Simulation summary

compound	system	theory	remark	transition level above valence band of Ge (+1/-1) [eV]
added N atom at a regular Ge-Ge bond near the GeO2/Ge(001) interface	1.1 angstroms inside the germanium from interface 1	DFT-HSE06	one site in one model; the defect moves or rebonds away from this site; a nearby site is lower; a lower state of another sort isn't counted; includes a wider rearrangement of the stack; this method missed its lab check	0.40